Compound & Symmetry & Functional & Wire-grid polarizer extinction ratio at 365 nm [dB] & Wire grid polarizer transmission (365 nm) [%] \\
\hline
pyrochlore Lu$_{2}$O$_{7}$V$_{2}$ & - & Meep, on r²SCAN+U with the gap of HSE06 & 2.4 & 91 \\
O$_{9}$Sr$_{2}$V$_{3}$ & Cc & Meep, on r²SCAN+U with the gap of HSE06 & 0.1 & 96 \\